| crystal | case | method | remark | result |
|---|---|---|---|---|
| pristine β-Si3N4(0001) | surface N atom (bonded to 2 Si, and to C of the adsorbate; 0.4 Å below the adsorbate-free surface's top heavy atom) beside intact adsorbed CO, coverage 0.67 per nm² | r2SCAN ΔSCF on r2SCAN+rVV10 geometries | its lab check passed, but had no case like this; the surface is metastable, as it has a lower form | N 1s initial-state shift vs. the substrate line 1.47 eV |
| bare TiN(100) | N atom (bonded to 2 C and Hf, and to Ti of the surface; N-C 1.46 to 1.47 Å, N-Hf 2.20 Å, N-surface Ti 2.29 Å; one of 2 alike) of intact adsorbed Hf(NMe2)4, coverage 0.86 per nm² | r2SCAN ΔSCF on r2SCAN+rVV10 geometries | not checked against measurements | N 1s XPS binding energy shift due to initial-state effects, relative to N attached to 2 C and Hf in TDMAH vapor, with the surface's pre-adsorption work function added 0.80 eV |
| Ru(0001), with a quarter layer of O in hcp hollows (2×2) | N atom (bonded to 2 C and Zr; one of 2 alike) of intact adsorbed ZrCp(NMe2)3, coverage 0.99 per nm² | r2SCAN ΔSCF on r2SCAN+rVV10 geometries | not checked against measurements | initial-state part of the N 1s shift (relative to N bonded to 2 C and Zr in gaseous ZrCp(NMe2)3, after adding the adsorbate-free surface's work function) 1.74 eV |
| adsorbate-free Mo(110) | N atom (bonded to 2 C and Hf) of intact adsorbed Hf(NMe2)4, coverage 0.89 per nm² | r2SCAN ΔSCF on r2SCAN+rVV10 geometries | not checked against measurements | N 1s XPS binding energy shift due to initial-state effects, relative to N attached to 2 C and Hf in TDMAH vapor, with the surface's pre-adsorption work function added 1.61 eV |
| NiAl(110) (clean surface) | N atom (bonded to 2 C and Al) of intact adsorbed Al(NMe2)3, coverage 1.08 per nm² | r2SCAN ΔSCF on r2SCAN+rVV10 geometries | not checked against measurements | initial-state part of the N 1s shift (relative to N bonded to 2 C and Al in gaseous Al(NMe2)3, after adding the adsorbate-free surface's work function) 0.54 eV |
| crystalline Si(110) with a nitrided SiO2 overlayer | N atom (bonded to 3 Si at 1.72 to 1.75 Å; 0.0 Å from the defect's centre; 0.2 Å into the Si from the interface) at an N dangling bond (backed by two Si) (charge 0; spin moment 1 μB; 0.2 Å into the Si from the interface) in a stack | PBEsol ΔSCF on HSE06 geometries | atoms' shifts narrowly missed their lab check; one small model of the interface; the defect has rebonded away from its first site | initial-state component of the N 1s CLS vs. the same atom in the defect-free cell 0.62 eV; final-state component of the N 1s CLS vs. the same atom in the defect-free cell -0.54 eV |
| adsorbate-free Si(100) with buckled Si-Si dimers in a p(2×2) arrangement | N atom (bonded to 2 C, and to Si of the surface) of intact adsorbed pyridine, coverage 0.85 per nm² | r2SCAN ΔSCF on r2SCAN+rVV10 geometries | not checked against measurements | initial-state part of the N 1s shift (relative to N bonded to 2 C in gaseous pyridine) 3.57 eV |